Cr4C3O in Cmmm / optPBE-vdW / density of states within about 0.2 eV of the Fermi level: 0.972 states/eV per atom / spin polarisation near the Fermi level: 54.57 % / largest spin moment on one atom: 2.219 μB
cubic MnPtNiIn in F-43m, cubic, at a pressure of 4 GPa / r2SCAN / density of states within about 0.2 eV of the Fermi level: 0.567 states/eV per atom / mean Fermi velocity: 5.693 10⁵ m/s / spin polarisation near the Fermi level: -40.21 % / largest spin moment on one atom: 3.949 μB
VNi5Cu2 in I4/mmm / WC / density of states within about 0.2 eV of the Fermi level: 0.727 states/eV per atom
Zr5Ni3 in P4/mmm / HLE17 / density of states within about 0.2 eV of the Fermi level: 1.175 states/eV per atom